When SrAgI2Br (C2) is calculated with r²SCAN+D3(BJ) (remark: without LO-TO splitting), the top optical phonon is 153 cm⁻¹.

We ran r2SCAN on Ca4PCl5 (C2/m) (in the Ca4PBr5 lattice) (remark: without LO-TO splitting) and found that its top optical phonon is 279 cm⁻¹.

When Co2AlSi (P4/mmm) is calculated with PBEsol (remark: without LO-TO splitting), the top optical phonon is 400 cm⁻¹.

When LaPdCuZn (R3m) (-3.6% biaxial strain in the (11-20) plane) is calculated with HSE06 (remark: without LO-TO splitting), the top optical phonon is 208 cm⁻¹.